DFT results

Ru(acac)3(ads) on Ru(10-15) at a precoverage of 10.6 B nm⁻² (1.69 nm² cell, acac: acetylacetonate) was studied in rev-vdW-DF2 (remark: the surface itself rearranges; the program warned about an electronic state; the search may have missed a lower arrangement of the layer), where its q_ads (Bader) equals -0.38 e, its work-function difference between the surface with and without the adsorbate equals -1.23 eV and its highest harmonic vibrational frequency of the adsorbate equals 3109 cm^-1.